* Mn2Fe2Co2GaAl (P-4m2), neutral Mn vacancy (site 2 of 2), 32-atom cell: PBEsol (remark: doubtful) mean outward shift of the defect site's first shell of neighbours -0.029 Å, largest shift of a host atom 0.108 Å
* MoTiW₂Te₈ (P3m1), neutral tungsten vacancy defect (VW) (site 2 of 2), 36-atom supercell: r2SCAN+rVV10 mean outward shift of the defect site's first shell of neighbours -0.028 Å, largest shift of a host atom 0.051 Å
* Ga₅In₂Sb₇ (R3m), neutral antimony vacancy defect (VSb) (site 1 of 7), 42-atom supercell: r2SCAN mean outward shift of the defect site's first shell of neighbours -0.375 Å, largest shift of a host atom 0.766 Å
* Ga₂Ir₂Ta₂Zr (R3̄m), neutral iridium vacancy defect (VIr), 28-atom supercell: r2SCAN mean outward shift of the defect site's first shell of neighbours -0.106 Å, largest shift of a host atom 0.179 Å